formula, symmetry, case, theory, remark, result
Cu₅YTe, "P4/mmm, tetragonal", -, LDA (VWN), -, electronic DOS in a window of about ±0.2 eV centered on the Fermi energy 0.469 states/eV per atom
RuTi₃, "Immm, orthorhombic", -, AM05, -, electronic DOS in a window of about ±0.2 eV centered on the Fermi energy 1.123 states/eV per atom; Fermi-surface average of vF 2.601 10⁵ m/s
Ag₄RuTi₃, "P4/mmm, tetragonal", -, AM05, -, electronic DOS in a window of about ±0.2 eV centered on the Fermi energy 0.848 states/eV per atom; spin polarization near the Fermi level 3.65 %; maximum local spin moment 0.553 Bohr magnetons
Rh7Ga, Fm-3m, on the lattice of Co7Ga, HSE06, doubtful, electronic DOS in a window of about ±0.2 eV centered on the Fermi energy 0.453 states/eV per atom
Ni₃Eu, "R-3m, rhombohedral", -, AM05+U+SOC, -, electronic DOS in a window of about ±0.2 eV centered on the Fermi energy 1.175 states/eV per atom; maximum local spin moment 6.715 Bohr magnetons; magnitude of the largest atomic orbital magnetic moment 0.064 Bohr magnetons
GaBAsSb, Pmm2, at 1.5 GPa, TPSS, -, electronic DOS in a window of about ±0.2 eV centered on the Fermi energy 0.045 states/eV per atom
SnAg₂Te₃, "Imm2, orthorhombic", -, r2SCAN, -, electronic DOS in a window of about ±0.2 eV centered on the Fermi energy 0.108 states/eV per atom
GaAuTiSc, "P4mm, tetragonal", at the lattice parameters of ScTiIrGa, r2SCAN, -, electronic DOS in a window of about ±0.2 eV centered on the Fermi energy 0.826 states/eV per atom; Fermi-surface average of vF 3.074 10⁵ m/s; direction-averaged ωp 3.940 eV; free-carrier plasma energy in the ab plane 4.262 eV; c-axis unscreened plasma energy 3.199 eV; (ρλ)_avg over directions 12.00 10⁻¹⁶ Ω m²
Sc₃S₄, "I4/mmm, tetragonal", -, HSE06, -, electronic DOS in a window of about ±0.2 eV centered on the Fermi energy 0.218 states/eV per atom; arithmetic mean of the Voigt and Reuss shear moduli 60.52 GPa; Young's modulus E in the Hill approximation 148.1 GPa; C11 212.7 GPa; C12 33.30 GPa; C13 28.14 GPa
PtPdCd₂Ca, "Cmcm, orthorhombic", at the lattice parameters of CaMg₂PdPt, r²SCAN+rVV10, -, electronic DOS in a window of about ±0.2 eV centered on the Fermi energy 0.331 states/eV per atom
La₂PTe, "R-3m, rhombohedral", at the lattice parameters of La₂AsTe, LDA, -, electronic DOS in a window of about ±0.2 eV centered on the Fermi energy 0.402 states/eV per atom; Fermi-surface average of vF 5.802 10⁵ m/s
NiAu₃, "P6₃/mmc, hexagonal", -, AM05, -, electronic DOS in a window of about ±0.2 eV centered on the Fermi energy 0.598 states/eV per atom